## chlorine-covered silicon (001)-2×1 surface containing rebonded SB steps, reaction SiCl2(g) + Cl* → SiCl3* (insertion in a surface bond) at a surface Si atom that is rebonded to a step, 4.73 nm² surface cell
transition-state theory on HSE06-D3(BJ)//r2SCAN+rVV10 with a ωB97M-V cluster correction results
remark: not checked against measurements
log10 of the reaction rate per free site in s⁻¹ from the gas at 1 Torr and 400 °C: -0.4
log10 of the reaction rate per free site in s⁻¹ from the gas at 1 Torr and 600 °C: 0.0
log10 of the reaction rate per free site in s⁻¹ from the gas at 1 Torr and 800 °C: 0.2
log10 of the reaction rate per free site in s⁻¹ from the gas at 1 Torr and 1000 °C: 0.5
log10 k (s⁻¹) for barrier crossing from the adsorbed state, 400 °C: 7.9
log10 k (s⁻¹) for barrier crossing from the adsorbed state, 600 °C: 9.1